Calculated properties

1. Ta3Mo5 intermetallic in I4/mmm, tetragonal: DFT-PBEsol lowest zone-center optical phonon frequency (negative if imaginary) 115.7 cm-1
2. RuCu5 intermetallic in C2/m, monoclinic: DFT-PBEsol lowest zone-center optical phonon frequency (negative if imaginary) 107.5 cm-1
3. BaCuSi in P213: PET-MAD-S 1.6 (machine-learned potential) lowest zone-center optical phonon frequency (negative if imaginary) 68.73 cm-1
4. Sc3CoAg2 in Cmmm: SevenNet-l3i5 (machine-learned potential) lowest zone-center optical phonon frequency (negative if imaginary) -28.19 cm-1
5. Ba2AuCu intermetallic in R3m, rhombohedral: SevenNet-0 (machine-learned potential) lowest zone-center optical phonon frequency (negative if imaginary) 41.16 cm-1
6. V2MnPd8 intermetallic in C2/m, monoclinic: SevenNet-l3i5 (machine-learned potential) lowest zone-center optical phonon frequency (negative if imaginary) 64.31 cm-1
7. Co4Cu in R-3m: SevenNet-0 (machine-learned potential) lowest zone-center optical phonon frequency (negative if imaginary) 47.63 cm-1
8. Co4PtNi3 intermetallic in R3m, rhombohedral: MACE-MPA-0 (machine-learned potential) lowest zone-center optical phonon frequency (negative if imaginary) 47.17 cm-1
9. Hg4CdSe2Te3 in I-4m2, tetragonal: DFT-PBEsol lowest zone-center optical phonon frequency (negative if imaginary) 18.16 cm-1
10. Hg2Cd3SeTe4 in R3m, rhombohedral: DFT-PBEsol lowest zone-center optical phonon frequency (negative if imaginary) 16.83 cm-1
11. NiCu3Al6 in P3m1: DFT-PBEsol lowest zone-center optical phonon frequency (negative if imaginary) 89.62 cm-1
12. Fe5Co3Pt2 in P4/mmm: DFT-PBEsol lowest zone-center optical phonon frequency (negative if imaginary) 60.68 cm-1